r²SCAN on HSE06 geometries run on wurtzite GaN [P63mc], Al on Ga's site next to Li on Ga's site, charge -1, spin 1/2, about C1 symmetry, nucleus: Ga with 4 N at 1.93 to 1.97 Å, 1.94 Å from the atom with the most spin (remark: the isotropic part lacks core polarization; in a test radical the isotropic part was over 25% off the all-electron value) finished: isotropic hyperfine parameter a(⁶⁹Ga) = -92.2 MHz, b(⁶⁹Ga) (axial hf term, A∥ = a + 2b) = -0.22 MHz